DFT results

tetragonal YRu2Si2 [I4/mmm] by r²SCAN => density of states within about 0.2 eV of the Fermi energy 0.446 states/eV per atom, direction-averaged Drude plasma frequency 4.679 eV, ħω_p,ab 4.209 eV, Drude plasma frequency for light polarized along c 5.501 eV, bulk resistivity × MFP, directional mean 13.50 10⁻¹⁶ Ω m², ρ_0λ within the basal plane 16.37 10⁻¹⁶ Ω m²
TiMoCo6 [P-6m2] by r²SCAN => density of states within about 0.2 eV of the Fermi energy 0.789 states/eV per atom, Hill shear modulus 139.6 GPa, E_Hill 356.2 GPa, elastic tensor component C11 459.6 GPa, elastic tensor component C12 182.7 GPa, elastic tensor component C13 146.2 GPa
hexagonal Ti2CS [P63/mmc], 10 GPa by vdW-DF-cx => density of states within about 0.2 eV of the Fermi energy 0.233 states/eV per atom
tetragonal TaGa3 [I4/mmm], biaxial ε_∥ = -1.2%, (001) plane by PBEsol => density of states within about 0.2 eV of the Fermi energy 0.188 states/eV per atom, average Fermi velocity 3.943 10⁵ m/s, ħω_p,ab 2.730 eV, Drude plasma frequency for light polarized along c 2.875 eV, ρ_0λ within the basal plane 39.61 10⁻¹⁶ Ω m², energy difference ΔE with respect to the unstrained lattice 4.867 meV per atom